r2SCAN gives the Ga_Zn–V_Zn center in indium gallium zinc oxide InGaZnO4 (P2/m) (ordered cation sublattice, most stable configuration taken separately for each charge state) (remark: not checked against measurements) a lowest eigenvalue of the elastic dipole tensor in charge state -1, with the Fermi level at the VBM (positive for lattice expansion) of -6.7 eV, a P2 (principal elastic dipole components ordered P1 ≤ P2 ≤ P3, positive = expansive), q = -1, EF = E_VBM of -2.9 eV and a highest principal component of the elastic dipole tensor, P_max (charge state -1, Fermi level at the valence band maximum, positive for expansion of the host) of -1.9 eV.

r2SCAN+rVV10//rev-vdW-DF2 predicts that H atom transfer from adsorbed NH2 to the Al-terminated Al3Ti(110) surface, leaving NH* (remark: the same calculation in rev-vdW-DF2 missed its lab check) has a barrier height from the adsorbed reactant to the transition state of 0.96 eV.

ωB97M-V/SMD//B3LYP-D4 predicts that the aqueous cleavage of the Si-O bond of Si(OSiH3)(OH)2-OSiH3 (a cluster model of SiO2) by NH2O⁻ (3 further explicit waters, etchant at 1 mol/L, associative path) (remark: this method missed its lab check; the change with temperature is unreliable) has a largest free energy barrier at 80 °C measured from the reactants or any preceding minimum of 59.0 kJ mol⁻¹ and a decadic logarithm of the Eyring–Polanyi rate per bond in s⁻¹ at 80 °C with etchant at 1 mol dm⁻³ of 4.1.

ωB97X-D3(BJ) predicts that gaseous BMe2(OH2)⁻ (singlet, in loosely held pieces, anion of: aquadimethylboron) has a stockholder (Hirshfeld) charge on B of -0.17 e.

PBEsol predicts that Ruddlesden-Popper Ba3Ti2O7 (stress-free, space group Fmm2, the ideal Ruddlesden-Popper cell's axes a ≤ b) (remark: not checked against measurements) has an average M–X–M angle between connected octahedra of 175.4 ° and a maximum deviation from 90° of the angles between lattice vectors of 0.1 °.

HSE06 gives polar orthorhombic (Pca21) Hf0.5Zr0.5O2 with Pb on 6.25% of the cation sites and compensating vacancies on 3.12% of the O sites (stress-free, one quasi-random Hf15Zr15Pb2O62 cell) (remark: not checked against measurements) an average ion-clamped dielectric constant ε∞ of 4.65.

LAK on r2SCAN geometries gives an O atom (bonded to 2 In, 1 Ga and 1 Zn; 2.53 Å from the defect) at an O vacancy (charge +2; the missing O was bonded to 2 In and 2 Zn; nearest metals Zn at 1.8 Å, Zn at 2.1 Å, In at 2.3 Å, In at 2.7 Å and Ga at 3.3 Å) in amorphous phase of In-Ga-Zn-O with 2:1:1 cation stoichiometry (remark: such values missed their lab check; a learned potential made the glass; includes a lasting rearrangement of the glass) a ¹⁷O NMR quadrupolar coupling parameter C_Q of -1.65 MHz.

a collision-limit estimate on r2SCAN-D4//PBE0-D3(BJ) gives the gas-phase reaction Ag(hfac)(PH3) → Ag(hfac) + PH3 (hfac: hexafluoroacetylacetonato) (remark: not checked against measurements) a log10 of an upper bound on the high-pressure rate constant in s⁻¹ at 200 °C of 1.1, a log10 of an upper bound on the high-pressure rate constant in s⁻¹ at 300 °C of 3.8 and a log10 of an upper bound on the high-pressure rate constant in s⁻¹ at 400 °C of 5.7.

transition-state theory on CCSD(T)//PBE0-D3(BJ) with Lindemann falloff predicts that the gas-phase reaction Al(CH3CH(CH2)CH3)2(CH3O) → Al(CH3CH(CH2)CH3)(CH3O)(CH3) + CH3CHCH2 (remark: the same calculation in ωB97M-V missed its lab check on main-group rates) has a log10 of the pressure-dependent rate constant in s⁻¹ at 300 °C and 100 Pa of N2 of -2.3.

DD-r2SCAN predicts that the N_O–H_i center in wurtzite ZnO (P63mc) (lowest-energy configuration for each charge state) (remark: not checked against measurements) has a transition level ε(1+/0) measured from the VBM of 0.76 eV, a pressure coefficient of ε(+1/0) − EV of -37 meV/GPa and a d[EC − ε(+1/0)]/dP of 53 meV/GPa.

LAK + Boltzmann transport predicts that Os2Al3-structured Ru2Al3(110) dosed with 7.7 O atoms per nm² at random positions and annealed (mean over 2 configurations, 155 Å² surface unit cell) (remark: the same calculation in r2SCAN missed its lab check on pure metals) has a diffusivity of surface scattering, 1 - p (0 if perfectly specular) of 0.781, a current-direction-averaged slope of film resistivity versus inverse thickness per surface, thick-film limit of 40.07 μΩ cm nm, a surface-scattering contribution to the resistivity–thickness product per surface, thick-film limit, current along [1-10] of 24.15 μΩ cm nm and a surface-scattering contribution to the resistivity–thickness product per surface, thick-film limit, current along [001] of 55.98 μΩ cm nm.

ωB97M-V without VV10//ωB97X-D3(BJ) gives gaseous TiCl2(NH2)2 (name: diamidodichlorotitanium) an electric dipole moment of 3.45 D.

HISS gives the Ca_Zr defect in monoclinic ZrO2 (total spin moment of 1 μB in the -1 charge state and 0 μB in the -2 charge state) (remark: one charge is never the lowest (negative U); the host also self-traps holes; from an extrapolated curve; such barriers missed their lab check, and real ones can be far lower) a classical barrier for hole capture at charge state -2 (configuration-coordinate diagram) of 0.00 eV and a Marcus hole-capture barrier, q = -2 of 0.00 eV.

rev-vdW-DF2 with spin-orbit coupling gives a stack of α-In2Se3 (fourfold side down), α-In2Se3 (fourfold side up) and α-In2Se3 (fourfold side down) (bottom to top) in AbBcA BcAaB AbBcA stacking (stacking sequence read from the bottom up, capital letters denote anions) (remark: not checked against measurements) an average electrostatic potential at the atoms of layer 2 relative to those of layer 1 (layers numbered from the bottom) of 3.9 mV and an average electrostatic potential at the atoms of layer 3 relative to those of layer 2 (layers numbered from the bottom) of -22.4 mV.

r2SCAN+rVV10 predicts that polar orthorhombic (Pca21) HfO2 with La on 6.25% of the cation sites and Ta on 6.25% of the cation sites ((001) film at -2% biaxial strain, one quasi-random Hf28La2Ta2O64 cell) has a density of 10.513 g cm⁻³ and an effective polar phonon frequency of 313 cm^-1.

one-shot HSE06 on r2SCAN+rVV10 orbitals and geometries gives a freestanding (112)-oriented tetragonal HfO2 (P42/nmc) thin film with a thickness of 8 cation layers (each surface loses 1 O per 36 Å² cell and gains 2 F per O lost, hkl referred to a 3.6 × 3.6 × 5.2 Å cell) (remark: this method missed its lab check; it may have no barrier to the lower form; only metastable; the k-mesh can miss a band edge) an ionisation potential from the bulk valence band maximum averaged over the two faces of 9.83 eV.

PBEsol (partly with r2SCAN force constants) + T-matrix and Boltzmann transport gives the H_O defect in rutile SnO2 (P42/mnm) (q = +1, defect density 1×10²⁰ cm⁻³, RTA at 300 K, without phonon-carrier scattering) (remark: the same calculation in r2SCAN missed its lab check on dopants that give free carriers; the defect's scattering is probably a little low; rough, as a distortion around the defect is nearly unstable) a phonon frequency at 50% cumulative lattice thermal conductivity of 3.2 THz and a phonon mean free path at 50% cumulative thermal conductivity of 34 nm.

PBEsol on rescaled r2SCAN geometries (VASP) predicts that substitutional Se on the Ge site at the I3 (T2) (0001) stacking fault in Ge (P63/mmc) (charge state 0) (remark: not checked against measurements) has a segregation energy at the site closest to the fault plane (negative = bound) of 0.094 eV and a segregation energy at the lowest-energy site near the fault (negative = bound) of 0.047 eV.

r2SCAN-D4//PBE0-D3(BJ) predicts that the gas-phase reaction ZnCl2(NMe3) → ZnCl2 + NMe3 (remark: not checked against measurements) has a bond dissociation enthalpy at 298 K of 102.7 kJ mol⁻¹.

CCSD(T)//ωB97X-D3(BJ) predicts that gaseous MoCl(NCMe) (name: (acetonitrile)chloromolybdenum) (remark: not checked against measurements; a ground state's spin is unsure; spin-contaminated) has a vertical EA of 0.37 eV.

r2SCAN with HSE06 band edges gives the Ir_Ge defect in ordered Ge0.25Si0.75 (P-4m2) (ordered structure, atoms exchanged with the bulk elements) (remark: not checked against measurements) a formation energy with the Fermi level at midgap of 0.34 eV and a most stable charge state with the Fermi level at midgap of 1 e.

r2SCAN+rVV10 predicts that polar orthorhombic (Pca21) Hf0.5Zr0.5O2 with La on 3.12% of the cation sites, Al on 3.12% of the cation sites and compensating vacancies on 1.56% of the O sites (stress-free, one quasi-random Hf15Zr15LaAlO63 cell, uniform polarization reversal with oxygen crossing the cation planes, through Pbcm) has a volume per cation site (TS) of 32.87 Å^3 and a calculated band gap Eg (at the transition state) of 3.96 eV.

r2SCAN-D4//ωB97X-D3(BJ) gives the gas-phase dissociation TaO2Br → TaOBr + O (remark: not checked against measurements; a ground state's spin is unsure) an energy required to break the bond at T = 0 K of 7.05 eV.

r2SCAN predicts that the Si_Hf–H_i center in ordered Hf0.5Zr0.5O2 (Pc) (polar orthorhombic phase, Hf and Zr in alternate (001) planes, charge -1, C1 symmetry, local vibrational mode: the 2nd highest of 6, a bend or wag of H across its bond to Si) has a harmonic vibrational frequency of 973 cm^-1.

HSE06 on r2SCAN+rVV10 geometries gives sphalerite-type AlN with B occupying 20.8% of the cation sublattice (σ = 0, single SQS configuration, Al38B10N48) (remark: not checked against measurements) an energy relative to the wurtzite phase of 55.3 meV per formula unit.

r2SCAN+rVV10//rev-vdW-DF2 predicts that the reaction Al(acac)(CH3)* → Al(acac)* + CH3* on Al/Co-terminated CoAl(110) (acac: acetylacetonate) (remark: this method puts whole depositions too far uphill; the program warned about an electronic state; the slab's lower magnetic state isn't used) has a ΔE of reaction with adsorbates at infinite separation of 0.03 eV.

r2SCAN+rVV10 predicts that aluminum-doped ZrO2 in the polar Pca2_1 phase, Al on 6.25% of cation sites with compensating V_O on 1.56% of O sites (ε = -1% (biaxial), (111) film, Zr30Al2O63 SQS supercell, uniform P reversal, oxygen moving across the cation planes via a Pbcm structure) (remark: the polar phase is strongly distorted) has a volume per cation site (TS) of 32.65 Å^3 and a calculated band gap Eg (at the transition state) of 3.75 eV.

scalar-relativistic ωB97M-V gives the isolated neutral F–Br diatomic system (energies in the center-of-mass system, collision at zero impact parameter, lowest state found) (remark: not checked against measurements) a distance of closest approach r0 at E = 1000 eV of 0.4298 angstrom and a distance of closest approach r0 at E = 3000 eV of 0.2807 angstrom.

ωB97M-V/SMD//B3LYP-D4 with no outer waters gives the aqueous equilibrium [In(H2O)6]³⁺ + C2H4N4 ⇌ [In(C2H4N4)(H2O)5]³⁺ + H2O (ligand, in any protonation state: 3-amino-1,2,4-triazole) (remark: this method missed its lab check; the method's mean absolute error on like measurements is 8.1 log units) a log10 of the association constant at 25 °C of 4.3 and a standard Gibbs free energy of reaction at 25 °C of -24.8 kJ mol⁻¹.

LDA predicts that polar orthorhombic (Pca21) Hf0.5Zr0.5O2 with La on 6.25% of the cation sites and compensating vacancies on 1.56% of the O sites (clamped to the polar phase's (111) plane at 0% biaxial strain, in its own lowest orientation, one quasi-random Hf15Zr15La2O63 cell) (remark: not checked against measurements) has a short lattice constant of the pseudocubic cell of 5.024 angstrom, a length of the middle pseudocubic axis of 5.065 angstrom and a max(apc, bpc, cpc) of 5.220 angstrom.

PW6B95-D3(BJ)//ωB97X-D3(BJ) gives the reactant complex of the gas-phase ligand exchange ScCl3 + SiH2I2 → ScCl2I + SiH2ClI (singlet) (remark: not checked against measurements) an enthalpy relative to the separated reactants at 298 K of -72.4 kJ mol⁻¹.

r2SCAN ΔSCF on r2SCAN+rVV10 geometries predicts that a C atom (bonded to 3 H and C) of intact adsorbed EtSH on bare CoSi2(111), ending in a Si-Co-Si trilayer (coverage 0.91 per nm²) (remark: not checked against measurements; the hole is probably overscreened in this small cell; a charge-transfer final state, so the main line may lie higher) has a core-level C 1s binding-energy shift (relative to C bonded to 3 H and C in gaseous EtSH, after adding the adsorbate-free surface's work function) of -0.30 eV and a final-state (screening) part of the C 1s shift (relative to C bonded to 3 H and C in gaseous EtSH, after adding the adsorbate-free surface's work function) of -1.64 eV.